DD-PBE0 on HSE06 geometries run on aluminum nitride (AlN), N-site vacancy complexed with a Hf-for-Al substitution, charge 0, spin 1, about Cs symmetry, nucleus: Al with 3 N at 1.89 to 1.92 Å, 2.84 Å from the atom with the most spin finished: ²⁷Al quadrupolar coupling constant = 6.58 MHz, N↑ − N↓ in the atom's Voronoi cell = 0.220 electrons
HISS run on fluorine substituting for oxygen in amorphous gallium zinc oxide with Ga:Zn = 5:1, at an O site originally bonded to Ga at 1.90 Å, Ga at 1.92 Å, Zn at 2.01 Å, Zn at 2.12 Å (remark: a learned potential made the glass; not checked against measurements; one site in one model; includes a lasting rearrangement of the glass) finished: reaction energy ΔE for V_O (charge 0) + ½F₂ → filled site (charge +1) with EF at the conduction band minimum (negative if favourable) = -4.28 eV, reaction energy ΔE for V_O (charge +2) + ½F₂ → filled site (charge +1) with EF at the conduction band minimum (negative if favourable) = -6.86 eV
r²SCAN+rVV10 run on beta-Ga₂O₃(010) bearing 2.9 terminal F/nm² and 8.7 bridging F/nm² after fluorination, etch step *GaF3 + *O + HF(g) + H2O(g) → *GaF3-F + *O-H + H2O(g) (HF splitting its H-F bond over GaF3 and O, with H2O as the proton's relay), 1.37 nm² cell (remark: not checked against measurements; a barrierless path may exist; a higher saddle may lie on the way; the saddle covers only a later part of the step; the surface is metastable, as it has a lower form) finished: forward barrier from the adsorbed state = 0.93 eV, transition-state energy relative to the separated reactants = -1.89 eV, overall barrier height (greatest energy of any state above any preceding one, desorption steps included) = 1.86 eV
rev-vdW-DF2 run on adsorbate-free TiN(100), ordered monolayer of the thiol C7H8S (R-SH → RS* + ½ H2, R = benzyl), 3.2 molecules per nm², 2 per cell (remark: this kind of calculation missed its lab check; such changes were mostly too negative) finished: ΔWF upon coating = 0.95 eV
HSE06-D3//r²SCAN+rVV10 run on trisilylamine adsorbed on amorphous HfO2 with 6.7 F per nm², coverage 0.84 per nm², intact (remark: not checked against measurements; one small patch, and a learned potential made the glass; the surface is metastable, as it has a lower form) finished: E_ads (negative for stable adsorption) = -1.31 eV
DFT-r2SCAN run on Sn atom occupying an Ta site in amorphous Ta₃₉Al₁₄N₄₇, mean over sites (remark: not checked against measurements; a learned potential made the glass; some hops don't start from their lowest state; sites were chosen for an easy hop of the host's atom) finished: Eb(solute–V_Ta), neighbouring pair, positive for attraction = 0.13 eV, energy barrier for hopping into an adjacent Ta vacancy = 0.57 eV, Q − Q_self for the vacancy hop, with Ta as the self-diffusing atom (barrier difference less binding) = -1.03 eV
rev-vdW-DF2 run on adsorbate-free rutile-type TiO₂(110), ordered monolayer of the thiol C12H23F3S (R-SH → RS* + H*, R = 12,12,12-trifluorododecyl, H* on a surface anion), 3.49 molecules per nm², 2 per cell (remark: this kind of calculation missed its lab check; sensitive to the slab's thickness) finished: d_SAM (top uncoated-surface atom to top adsorbate atom, excl. H) = 11.4 angstrom
PBEsol on r²SCAN geometries run on cubic ruthenium silicide (RuSi) (Pm3̄m), Gaᵢ migration (remark: not checked against measurements; sensitive to the numerical settings) finished: migration barrier in all three dimensions = 1.15 eV, formation energy of the highest transition state for Ga migration, referenced to bulk Ga = 7.80 eV, diffusion barrier between interstitial sites, excluding paths that rest on a host atom's site = 1.27 eV
ωB97X-D3(BJ) run on exit-channel complex of the protolysis Rh(CH₂CHCH₂)₃(g) + CH₃CH₂OH(g) → Rh(CH₂CHCH₂)₂(CH₃CH₂O)(g) + CH₃CHCH₂(g), singlet finished: entropy minus the summed entropies of the isolated reactants, all at 1 bar and 298 K = -181.8 J/(mol K), net charge of the first reactant fragment from Hirshfeld population analysis = 0.31 e
DFT-HSE06 run on arsenic vacancy near the interface of (110)-oriented In₀.₅Ga₀.₅As with Al₂O₃, 9.1 Å into the In0.5Ga0.5As from interface 2, the lower (110) face of In0.5Ga0.5As against Al2O3, at a site bonded to 2 Ga + 2 In (remark: one site in one model; one charge is only metastable; this method missed its lab check; includes rebonding) finished: mass-weighted distortion ΔQ (+3/+1) = 18.8 amu^½ Å
r²SCAN+rVV10//rev-vdW-DF2 run on SiH2Cl2 adsorbed on Si-terminated CoSi2(111) precovered with 3.4 acac per nm², 1.49 nm² cell, acac: acetylacetonate (remark: the same calculation in rev-vdW-DF2 missed its lab check on clean surfaces; the surface itself rearranges; the layer rearranges into a lower form than its reference; an adsorbed state may be short-lived; the layer has a lower arrangement that the search missed) finished: adsorption energy (negative values indicate binding) = -0.24 eV
r²SCAN+rVV10//rev-vdW-DF2 run on solid Pb(C11H21Si2)2 (C11H21Si2 has SMILES C[Si](C)(C)c1cc[c-]([Si](C)(C)C)c1), molecular crystal, space group P21/c, 4 formula units per primitive cell (remark: the same calculation in rev-vdW-DF2 missed its lab check on differences between like compounds) finished: sublimation energy at 0 K without ZPE = 147.6 kJ mol⁻¹, sublimation enthalpy at 298 K from the static energy with a −2RT correction = 142.7 kJ mol⁻¹